[DFT-PBEsol] Fe, thin film exposing the (110) face, around 14 angstroms thick, outermost iron swapped out for nickel: magnetic moment = 1.8 μB per atom
[DFT-PBE] cubic EuF2: magnetic moment = 2.3 μB per atom
[DFT-PBEsol] MnSe (space group #225) (remark: not the ground state): magnetic moment = 2.2 μB per atom
[DFT (LDA)] VO2, thin film exposing the (001) face, with a thickness of about 7 Å: magnetic moment = 0.2 μB per atom